DFT results

## In3Se2S2 (C2/m)
r2SCAN meta-GGA results
average volume per atom: 24.0 Å3/atom